PBE predicts that SrPbTi2O6 in I-42m has a cell volume per atom of 12.3 Å³ per atom.

MACE-MPA-0 (machine-learned potential) predicts that trigonal Sc$_2$BaSi$_2$O$_8$ in P$\bar{3}$c1 has a cell volume per atom of 17.1 Å³ per atom.